When C$_7$H$_6$N$_4$Zn (space group C2/c) is calculated with r2SCAN+rVV10, the elastic stiffness C11 is 53.7 GPa, the elastic stiffness C12 is 24.3 GPa, the elastic stiffness C13 is 20.0 GPa, the elastic stiffness C22 is 21.9 GPa, the elastic stiffness C23 is 11.5 GPa and the elastic stiffness C33 is 21.2 GPa. We ran r²SCAN on Heusler Ni2MnGe (space group Fm-3m) and found that its elastic stiffness C11 is 182 GPa, its elastic stiffness C12 is 170 GPa and its elastic stiffness C44 is 90.8 GPa. We ran r2SCAN+rVV10 on C$_4$H$_{10}$CaN$_2$O$_5$ (space group P-1) and found that its elastic stiffness C24 is 7.0 GPa, its elastic stiffness C25 is -0.4 GPa, its elastic stiffness C26 is 8.5 GPa, its elastic stiffness C34 is -1.6 GPa, its elastic stiffness C35 is 1.8 GPa and its elastic stiffness C36 is 3.5 GPa. We ran r2SCAN+U on Sr$_7$LaFe$_8$O$_{24}$ (space group Pm-3m) and found that its elastic stiffness C11 is 284 GPa, its elastic stiffness C12 is 111 GPa and its elastic stiffness C44 is 110 GPa. When Ca$_3$Cu$_2$Au$_4$ (space group C2/m) is calculated with r²SCAN, the elastic stiffness C44 is 18.2 GPa, the elastic stiffness C55 is 25.8 GPa, the elastic stiffness C66 is 26.5 GPa, the elastic stiffness C15 is -5.2 GPa, the elastic stiffness C25 is -16.3 GPa and the elastic stiffness C35 is -10.8 GPa. When Hf$_3$TiPd$_2$ (space group P4mm) is calculated with r²SCAN, the elastic stiffness C11 is 237 GPa, the elastic stiffness C12 is 87.1 GPa, the elastic stiffness C13 is 125 GPa, the elastic stiffness C33 is 165 GPa, the elastic stiffness C44 is 75.3 GPa and the elastic stiffness C66 is 62.5 GPa. When La$_4$PNS$_2$ (space group P2/m) is calculated with r²SCAN, the elastic stiffness C46 is 18.2 GPa. We ran r²SCAN on Sc$_5$Si$_3$ (space group I4/mcm) and found that its elastic stiffness C11 is 185 GPa, its elastic stiffness C12 is 28.8 GPa, its elastic stiffness C13 is 66.9 GPa, its elastic stiffness C33 is 110 GPa, its elastic stiffness C44 is 58.4 GPa and its elastic stiffness C66 is 51.5 GPa. When Li$_2$CeBr$_6$ (space group P-31m) is calculated with r2SCAN+rVV10, the elastic stiffness C11 is 37.1 GPa, the elastic stiffness C12 is 11.9 GPa, the elastic stiffness C13 is 7.0 GPa, the elastic stiffness C33 is 23.0 GPa, the elastic stiffness C44 is 5.3 GPa and the elastic stiffness C15 is 1.5 GPa. When HfV2MoO6 (space group R3) is calculated with r2SCAN+U, the elastic stiffness C15 is 18.6 GPa. We ran r²SCAN on V$_4$WMo$_3$ (space group Pmmm) and found that its elastic stiffness C44 is 116 GPa, its elastic stiffness C55 is 44.8 GPa and its elastic stiffness C66 is 43.8 GPa. We ran r²SCAN on Pd$_8$Ag (space group I4/mmm) and found that its elastic stiffness C11 is 258 GPa, its elastic stiffness C12 is 106 GPa, its elastic stiffness C13 is 151 GPa, its elastic stiffness C33 is 210 GPa, its elastic stiffness C44 is 77.5 GPa and its elastic stiffness C66 is 26.8 GPa. We ran r²SCAN on WB$_2$ (space group Pmmn) and found that its elastic stiffness C44 is 329 GPa, its elastic stiffness C55 is 206 GPa and its elastic stiffness C66 is 258 GPa. We ran r²SCAN on Re2P5 (space group P-1) and found that its elastic stiffness C44 is 115 GPa, its elastic stiffness C55 is 143 GPa, its elastic stiffness C66 is 135 GPa, its elastic stiffness C14 is -0.9 GPa, its elastic stiffness C15 is -2.9 GPa and its elastic stiffness C16 is -9.2 GPa. When CrFeB$_3$ (space group Cmcm) is calculated with r²SCAN, the elastic stiffness C44 is 228 GPa, the elastic stiffness C55 is 190 GPa and the elastic stiffness C66 is 174 GPa. When Zr$_5$In (space group Cmmm) is calculated with r²SCAN, the elastic stiffness C44 is 47.3 GPa, the elastic stiffness C55 is 71.7 GPa and the elastic stiffness C66 is 43.0 GPa.